Calculated properties

[DFT (r2SCAN)] Zr (No. 194), under uniaxial tension along [2-1-10], all other stress components relaxed: distance between the Zr-Zr neighbours that the load stretches most (at 0% tensile strain) = 3.246 Å, distance between the Zr-Zr neighbours that the load stretches most (at 1% tensile strain) = 3.279 Å, distance between the Zr-Zr neighbours that the load stretches most (at 2.5% tensile strain) = 3.327 Å, distance between the Zr-Zr neighbours that the load stretches most (at 3.8% tensile strain) = 3.368 Å, distance between the Zr-Zr neighbours that the load stretches most (at 4.4% tensile strain) = 3.388 Å, distance between the Zr-Zr neighbours that the load stretches most (at 5% tensile strain) = 3.409 Å